Simulation summary

MACE-MPA-0 (machine-learned potential) predicts that cubic Al-Ni compound Al3Ni in Pm-3m has a bulk modulus K of 117 GPa.
WC gives rock-salt YSe (remark: doubtful) a density of states N(E) averaged over approximately EF ± 0.4 eV of 0.434 states/eV per atom.
DFT-r2SCAN predicts that Ba3SrZr2Sn2O12 in I4mm has an electron effective mass m* of 0.33 m0.
rev-vdW-DF2 predicts that the neutral point defect Sb_{Ge} in rhombohedral GeSb2Te4 in R3m (pure-element reservoirs, 28-atom supercell) has a defect formation energy of 0.36 eV.
PBE+D4 gives trigonal GaBP2 in P3m1 an electron effective mass m* of 0.32 m0.
DFT-r2SCAN gives the (11-20) surface of rhombohedral Ga3Al2As5 (gallium aluminum arsenide) in R3m (6.0 Å thick film) (remark: doubtful: it includes the strain energy of another functional's geometry) a surface energy γ of 0.82 J/m^2.
When SiO2 (phase not stated) is measured, the mean surface energy is 0.2577 J/m² (powder, filler surface in air, sum of dispersion and polar components, gravimetric wetting measurement). DFT-PBEsol gives α-cristobalite SiO2(100) surface (10.1 Å thick film) a surface energy γ of 1.89 J/m^2.
r2SCAN+rVV10 gives trigonal AlBNSb(11-20) surface in P3m1 (6.8 Å thick film) an E_vac − E_CBM of 3.95 eV.
MACE-MPA-0 (machine-learned potential) predicts that rhombohedral Ag-Al compound Ag3Al4 in R3m has an elastic stiffness c44 of 28.55 GPa.
DFT-PBEsol gives the (110) surface of cubic GdS (gadolinium sulfide) in Fm-3m (5.9 Å thick film) (remark: not the ground state) a magnetic moment per atom of 3.52 μB/atom.
DFT-HSE06 gives an atomically thin sheet of SnPtS4 (tin platinum sulfide) a valence band maximum below the vacuum level of 6.81 eV.
DFT-PBEsol predicts that the neutral point defect V_{Fe} in cubic Y-Sc-Fe compound YScFe4 in F-43m (simulation box of 24 atoms) has a mean radial displacement of the defect's first coordination shell (positive outward) of 0.074 Å and a largest displacement of a host atom of 0.134 Å.
DFT-PBEsol gives Cu substituting for Fe (site 3 of 4) in Fe7Co4Ni3 in P4/mmm (7.14% Cu) a lattice constant a of 2.847 Å, a length of lattice vector c of 18.97 Å, an average bond length at the dopant site (14 nearest neighbors) of 2.589 Å and a relative change in volume per atom of -0.084 %.
MACE-MPA-0 (machine-learned potential) predicts that the (11-20) surface of hexagonal MgZnO2 (magnesium zinc oxide) in P-6m2 (5.3 Å thick film) has a surface energy γ of 1.06 J/m^2.
DFT-PBE gives the (010) surface of orthorhombic CoNiGe2 (cobalt nickel germanide) in Pmc2_1 (17.8 Å thick film) a mean nearest-neighbour distance of 2.335 Å, a z_max − z_min of the slab's atomic positions of 16.42 Å and a minimum interatomic distance of 2.295 Å.
DFT (LDA) gives the (0001) surface of rhombohedral InGaO3 (indium gallium oxide) in R-3 (4.7 Å thick film) a valence band maximum below the vacuum level of 5.74 eV.